{"formula": "clean Cu(111) surface", "case": "surface Cu atom (bonded to H and 9 Cu; level with the adsorbate-free surface's top heavy atom; one of 4 alike) beside the adsorbed product of the step H2 → H* + H* (H2 dissociates at a bond to H), adsorbed at a surface density of 1.14 × 10¹⁴ per cm²", "xc": "r2SCAN on r2SCAN+rVV10 geometries", "remark": "the product may have lower forms", "Bader atomic charge q(Cu) in the electronic ground state [e]": 0.07, "net Bader charge of the core-ionized copper atom, core-hole charge included [e]": 0.56}